Computed values

| formula | space group | functional | result |
|---|---|---|---|
| Ba₂Pt₃O₈ (barium platinum oxide) | C2/m | r2SCAN meta-GGA | hole effective mass at 13° from the a axis 1.3 m_e; effective mass of holes in the b direction 3.6 m_e; m* of holes at 13° from the normal to (001) 4.0 m_e |
| Ca₂MgCu₄Si₃ (calcium magnesium copper silicide) | P4̄m2 | r2SCAN meta-GGA | hyperbolic window width 0.00 eV; mean imaginary part of the interband dielectric function from 800 to 2500 nm 27 |
| Li₄LaCu₃F₁₂ (lithium lanthanum copper fluoride) | Im3̄ | r2SCAN+U | magnetic moment per atom 0.1 Bohr magnetons per atom |
| F₃I | Pnma | r2SCAN+rVV10 | principal EFG component Vzz at the I site -223 ×10²¹ V/m²; ηQ(I) 0.11; I quadrupolar coupling constant CQ (absolute value) 3715 MHz; highest ν_NQR(I) 1112 MHz |